{"formula": "Ag2TeI4", "sg": "I4/m", "xc": "EV93", "mean electronic relative permittivity": 5.894, "long-wavelength refractive index (mean over directions)": 2.428}